With PBE, we obtain for a zirconium substitutional on hafnium in a sheet of HfNCl (substituted fraction x = 1/8) an ionisation energy of 6.72 eV.
Calculations on the (001) surface of rock-salt SnTe in Fm-3m (15.7 Å film) with rSCAN (remark: doubtful: it includes the strain energy of another functional's geometry) yield a surface energy per unit area of 0.20 J/m².
With rev-vdW-DF2, we obtain for a cadmium substitutional on indium in AlInBAs3 in P3m1 (substituted fraction x = 1/4) (remark: doubtful: it includes the strain energy of another functional's geometry) a ΔE_sub of 0.26 eV.
With RPBE, we obtain for the (110) surface plane of Au2NiPd in P4/mmm (d_slab = 4.1 Å) an E_vac − E_F of 4.91 eV.
With GFN1-xTB (tight binding), we obtain for Ge3C in P2/m a density of states N(E) averaged over approximately E_F ± 0.4 eV of 0.192 states/eV per atom.
Calculations on a neutral silicon vacancy (site 4 of 8) in GeSi4 in Cm (30-atom supercell) with PBEsol yield an average outward breathing displacement of the defect's nearest neighbours of -0.333 Å and a largest atomic shift in the host crystal of 0.353 Å.
With PBEsol, we obtain for the (100) surface plane of MoFeSi2 in P21 (d_slab = 14.0 Å) an E_vac − E_F of 3.95 eV.
Calculations on the (11-20) surface of Mg2SSe in R3m (6.2 Å film) with r2SCAN yield an ionisation energy of 6.19 eV.
In experiments on unstrained HfO2 (phase not stated), the band gap is 6.0 eV. With r2SCAN, we obtain for t-HfO2 (biaxially strained by -3% in the (001) plane) a calculated largest energy gap near the Fermi level of 4.809 eV and a calculated HOMO-LUMO energy gap ΔE_HL of 4.809 eV.
Calculations on a neutral molybdenum vacancy in MoWSe4 in P-6m2 (pure-element reservoirs, 24-atom supercell) with LDA yield a defect formation enthalpy ΔH_f of 5.16 eV.
Calculations on the (11-20) surface of AgTaO3 in R-3c (10.9 Å film) with r2SCAN yield an electron affinity of 3.52 eV.
With PBE, we obtain for the (010) surface plane of SnGe2C3 in Imm2 (H-capped slab of thickness 20.0 Å) an electron affinity of 2.70 eV.
Calculations on the (11-20) surface plane of VC in P-6m2 (d_slab = 7.0 Å) with r2SCAN (remark: doubtful) yield a density of states N(E) averaged over approximately E_F ± 0.2 eV of 0.375 states/eV per atom and a max. atomic spin moment m_s of 0.598 μB.
Calculations on the (10-10) surface of wurtzite CdSe in P63mc (11.2 Å film) with PBEsol yield an avg. NN distance r_NN of 2.585 Å, a vertical distance between the film's topmost and bottommost nuclei of 9.194 Å and a shortest interatomic distance of 2.519 Å.
Calculations on a neutral Si-on-Ge antisite (3-fold site) in SnSi5C4Ge2 in P3m1 (48-atom cell) with PBEsol yield a density of states N(E) averaged over approximately E_F ± 0.4 eV of 0.156 states/eV per atom.
Calculations on Rb2ZnNiCl6 in P-3m1 with LDA (VWN)+U yield a net spin moment of 0.20 Bohr magnetons per atom.
With PBE, we obtain for TiSc2SiO7 in Cm (remark: doubtful) an average electron effective mass of 3.17 mₑ.
With AM05, we obtain for the (100) surface plane of ZnSrNF in P4/nmm (d_slab = 3.7 Å) a surface energy per unit area of 0.85 J/m².
With LDA, we obtain for Zr2Ti2Si3Ge in P1 a density of states N(E) averaged over approximately E_F ± 0.4 eV of 0.407 states/eV per atom.
Calculations on the (110) surface of tetragonal SiS2 in I-42d (17.1 Å film) with PBE0@PBE yield a calculated band gap of 4.17 eV.
With PBE, we obtain for the (11-20) surface plane of SnMgN2 in P3m1 (d_slab = 8.6 Å) an avg. NN distance r_NN of 2.034 Å, a vertical distance between the film's topmost and bottommost nuclei of 6.987 Å and a shortest interatomic distance of 1.959 Å.
Calculations on the (11-20) surface plane of SnSi3 in P3m1 (H-capped slab of thickness 6.0 Å) with r2SCAN yield a surface formation energy with respect to the bulk and H2 molecules of 0.128 J/m².
With PBE, we obtain for In2Cu2SSe3 in C2 a formation enthalpy of -0.45 eV per atom.
Calculations on a neutral B vacancy in AlB2-type ZrB2 in P6/mmm (24-atom cell) with PBE yield a density of states N(E) averaged over approximately E_F ± 0.4 eV of 0.266 states/eV per atom.